Simulation summary

When Se at the F position in LaSF in P-6m2 (1 out of 18) is calculated with r²SCAN+rVV10, the substitutional energy is 7.50 eV. We ran PBEsol on Zr at the Al position (site 1 of 2) in D022 Al3Nb in I4/mmm (1 out of 27) and found that its substitutional energy is 0.88 eV. We ran HSE06 on Cd at the Sc position in TaScLa2O7 in Imma (1 out of 4) (remark: doubtful: it includes the strain energy of another functional's geometry) and found that its substitutional energy is 8.81 eV. When Bi at the Te position (next to 4 Zn) in Zn4Mg2Se3Te3 in Cm (1 out of 9) is calculated with HSE06 (remark: doubtful), the substitutional energy is 2.41 eV.